With PET-MAD-S 1.6 (machine-learned potential), we obtain for HfZr₂N [Immm] (remark: without LO-TO splitting) a top optical phonon of 541 cm-1. With PBEsol, we obtain for TiWC [I4₁md] (remark: without LO-TO splitting) a top optical phonon of 770 cm-1.